First-principles data

Task: estimate the r2SCAN meta-GGA result for Ba₈Mg₂Au (C2/m).
Answer: magnetization M 0.1 μB per atom

Task: estimate the r2SCAN meta-GGA result for BaSc₄Zn₅ (P4/mmm).
Answer: magnetization M 0.0 μB per atom

Task: estimate the r2SCAN meta-GGA result for MgRhAsO₆ (P3̄1c).
Answer: magnetization M 0.0 μB per atom

Q: What does r2SCAN+rVV10 give for beta-cupric hypophosphite?
A: The magnetization M is 0.0 μB per atom.

Q: What does r2SCAN+U give for Na₃CeBr₆ (R3)?
A: The magnetization M is 0.1 μB per atom.

Task: estimate the r2SCAN+rVV10 result for CrSb₂S₄Br (C2/m).
Answer: magnetization M 0.0 μB per atom

Q: What does r2SCAN meta-GGA give for CuPdPtS₄ (Imma)?
A: The magnetization M is 0.0 μB per atom.

Q: What does r2SCAN+U+rVV10 give for RbCuInBr6 (P1)?
A: The magnetization M is 0.0 μB per atom.